DFT results

Within PBE, a ScAgGe(10-10) slab (P-62m) (film thickness 15.7 Å) (remark: doubtful: it includes the strain energy of another functional's geometry) is found to have a γ_surf of 1.43 J m-2.

a B27 titanium monosilicide(001) slab (film thickness 9.9 Å) was studied in rev-vdW-DF2 (remark: doubtful: it includes the strain energy of another functional's geometry), where its γ_surf equals 2.68 J m-2.

Within PBE, a BeMgO2(11-20) slab (P3m1) (film thickness 9.1 Å) is found to have a γ_surf of 0.53 J m-2.

Within PBE+rVV10L, a HfTi2(11-20) slab (P-6m2) (film thickness 11.6 Å) (remark: doubtful: it includes the strain energy of another functional's geometry) is found to have a γ_surf of 2.17 J m-2.

Within PBE, the (001) surface of NiAl4 (I4/m) (9.7 Å film) is found to have a γ_surf of 0.90 J m-2.

a TiRu2Cu(110) slab (P4/mmm) (film thickness 4.3 Å) was studied in PBEsol, where its γ_surf equals 2.05 J m-2.

Within PBEsol, an IGZO(11-20) slab (R3m) (film thickness 5.0 Å) (remark: doubtful: the cells may differ in a second way, such as a distortion that only some of them made, so their differences needn't come from the stated change) is found to have a γ_surf of 1.23 J m-2.

a chalcopyrite beryllium silicon nitride(110) slab (film thickness 5.8 Å) was studied in SevenNet-0 (machine-learned potential), where its γ_surf equals 2.19 J m-2.

The (10-10) surface of Zn2SSe (P63mc) (13.4 Å film) was studied in PBEsol, where its γ_surf equals 0.51 J m-2.

a HfMoN2(11-20) slab (P-6m2) (film thickness 8.9 Å) was studied in PET-OMat-S (machine-learned potential), where its γ_surf equals 1.02 J m-2.

The (10-10) surface of hcp Zn (P63/mmc) (13.6 Å film) was studied in LDA (remark: doubtful: it includes the strain energy of another functional's geometry), where its γ_surf equals 1.57 J m-2. As measured, Zn (P63/mmc) has a mean surface energy of 0.83 J/m² (solid at melting point).

Within PBE, a CoPd(11-20) slab (R-3m) (film thickness 5.4 Å) is found to have a γ_surf of 1.68 J m-2.